First-principles data

formula & symmetry & case & functional & remark & result & expt. \\
\hline
Bi2Sb2Te5Se & - & sheet & GGA-PBEsol & doubtful & electron affinity χ 4.42 eV & - \\
rhombohedral GeSe & R3m & neutral Se monovacancy (VSe), 32 atoms/cell & GGA-PBEsol & - & average outward relaxation of the first-neighbor shell around the defect -0.199 Å; maximum change in position of a host atom 0.818 Å & - \\
(0001)-oriented Sr3CrN3 surface & P63/m & film 7.9 angstroms in thickness & GGA-PBE & doubtful & vacuum work function 2.63 eV & - \\
ordered Hf0.5Zr0.5Se3 & - & 2D sheet & GGA-PBEsol & doubtful & electron affinity χ 5.01 eV & - \\
ZrGeTe4 & Cmc21 & 2D sheet, 2L & HSE & - & ionization potential (IP) 4.98 eV & - \\
ordered W0.5Mo0.5Si2 & C2/m & - & PET-MAD-S 1.6 (machine-learned potential) & - & polycrystalline shear modulus in the Voigt-Reuss-Hill approximation 177.2 GPa; modulus of elasticity (Hill average) 408.7 GPa & - \\
(11-20)-oriented TlBiSeTe surface & R3m & film 6.5 angstroms in thickness & LDA & - & electron affinity χ 4.44 eV & - \\
(11-20)-oriented ordered Mg0.5Zn0.5O surface & P3m1 & film 8.2 angstroms in thickness & r2SCAN+rVV10 & - & electron affinity χ 3.44 eV & - \\
Ga3AlP3Sb & Cm & - & PET-OMAD-S (machine-learned potential) & - & volume per atom 22.1 Å³ per atom & - \\
(110)-oriented cubic K2SiF6 surface & Fm-3m & film 8.8 angstroms in thickness & HSE06@PBE & - & ionization potential (IP) 10.12 eV & - \\
(110)-oriented CsRbGeF6 surface & F-43m & film 12.7 angstroms in thickness & GGA-PBE & - & γ_surf 0.13 J m-2 & - \\
(11-20)-oriented ordered Sc0.5Al0.5N surface & P3m1 & film 5.0 angstroms in thickness & LDA & doubtful: it includes the strain energy of another functional's geometry & γ_surf 1.86 J m-2 & - \\
ordered Ge0.6Si0.4 & Cm & neutral Si monovacancy (VSi) (site 3 of 4), in the silicon-rich limit, using a cell of 30 atoms & LDA & doubtful: it includes the strain energy of another functional's geometry & E_f 3.55 eV & - \\
(11-20)-oriented Ba2ScTaS6 surface & R-3 & film 10.6 angstroms in thickness & PET-OMAD-S (machine-learned potential) & - & γ_surf 0.53 J m-2 & - \\
(10-10)-oriented hexagonal InGaO3 surface & - & film 5.7 angstroms in thickness & HSE06@PBE & - & calculated direct gap Eg,dir 3.064 eV & bulk InGaO3 (β-Ga2O3 type, C2/m): band gap 3.3 eV (approximate) \\
Hf2Zr2S4TeSe3 & - & sheet & GGA-PBEsol & doubtful: it includes the strain energy of another functional's geometry & mixing enthalpy ΔH_mix with respect to HfZrS2Se2 and HfZrS2Te2 in the same 2D structure 0.273 meV/atom & - \\
FeB-type TiSi & Pnma & neutral B interstitial, 32-atom cell & GGA-PBEsol & - & maximum change in position of a host atom 0.227 Å & - \\
Sr & - & (10-10) film, about 7 Å thick, with Ba for the outermost Sr & GGA-PBEsol & - & average nearest-neighbor distance 4.114 Å; out-of-plane distance between the outermost atoms 5.153 Å; nearest-neighbour separation between a substitutional atom and the host film 4.188 Å & - \\
Sc4COCl4 & - & sheet & GGA-PBEsol & - & vacuum work function 4.40 eV & - \\
(111)-oriented Au surface & Im-3m & film 3.7 angstroms in thickness & EAM (force field) & doubtful & γ_surf 1.21 J m-2 & Au (fcc, Fm-3m): mean surface energy 1.4 J/m² (solid surface tension) \\
orthorhombic RuB2 & - & Fe dopant on a Ru site (FeRu), 1 of 8 replaced & r²SCAN & - & cell parameter a 2.857 Å; b-axis length 4.621 Å; unit-cell edge length c 4.008 Å; avg. dopant–NN distance (8 neighbors) 2.126 Å; per-atom volume change ΔV/V0 -1.796 % & - \\
MoTaS4 & P-6m2 & - & GGA-PBEsol & - & mean density of states in a window of roughly ±0.4 eV centred on EF 0.332 states/eV per atom & - \\
TaSiC2 & P63mc & neutral C monovacancy (VC) (next to 1 Si and 3 Ta), 32-atom supercell, elemental reference states & GGA-PBEsol & - & E_f 0.92 eV & - \\
CrFeNi4S8 & F-43m & - & GGA-PBEsol & - & mean density of states in a window of roughly ±0.4 eV centred on EF 0.621 states/eV per atom; formation energy referenced to the Fd-3m phases of FeNi2S4 and CrNi2S4 6.633 meV/atom & - \\
Ta & Im-3m & (110) surface, 20.9 Å film & GGA-PBE & - & γ_surf 2.37 J m-2 & Ta (Im-3m): mean surface energy 2.5 J/m² (solid-vapor, at the melting point) \\
HgCd2S2Se & P3m1 & Cu dopant on a Cd site (CuCd) (next to 4 S), 1 of 8 replaced & GGA-PBE & - & cell parameter a 4.219 Å; unit-cell edge length c 10.39 Å; avg. dopant–NN distance (4 neighbors) 2.360 Å; per-atom volume change ΔV/V0 -3.395 % & - \\
Rb2PtI6 & Fm-3m & neutral interstitial Cu (Cu(i)), 36-atom supercell, elemental reference states & LAK & doubtful: it includes the strain energy of another functional's geometry & E_f 0.73 eV & - \\
Mo3Se5S & - & 2D sheet & GGA-PBE & - & average nearest-neighbor distance 2.484 Å; out-of-plane distance between the outermost atoms 3.393 Å; cell parameter a 5.709 Å; mean interatomic distance between sulfur and its 3 nearest neighbouring atoms 2.409 Å; mean interatomic distance between selenium and its 3 nearest neighbouring atoms 2.544 Å & - \\
PdNiGeSi & P21/m & neutral Ge monovacancy (VGe), 32-atom supercell, elemental reference states & r²SCAN & doubtful: it includes the strain energy of another functional's geometry & E_f 1.21 eV & - \\
VNbO4 & I-4m2 & - & GGA-PBE & - & net spin moment 0.31 μ_B/atom & - \\
ordered Ga0.2Al0.8 & P-1 & neutral Al monovacancy (VAl) (next to 9 Al and 3 Ga), in the aluminum-rich limit, using a cell of 35 atoms & SevenNet-l3i5 (machine-learned potential) & - & E_f 0.29 eV & - \\
(100)-oriented VCo3 surface & I4/mmm & film 6.9 angstroms in thickness & rev-vdW-DF2 & doubtful & net spin moment 0.51 μ_B/atom & - \\